Computed values

1. SrBi<sub>2</sub>O<sub>4</sub> (space group R-3m): GW (G0W0@HSE06) computed band gap 3.57 eV
2. ordered Cd<sub>0.75</sub>Mg<sub>0.25</sub>S<sub>0.25</sub>Te<sub>0.75</sub> (space group R3m): HSEsol computed band gap 1.23 eV
3. TiNi<sub>5</sub>Al<sub>4</sub> (space group P4/mmm), fixed ScNi<sub>5</sub>Al<sub>4</sub> cell: HSE computed band gap 0.00 eV
4. ordered In<sub>0.5</sub>Al<sub>0.5</sub>BSbP (space group Pmm2): HSE computed band gap 0.00 eV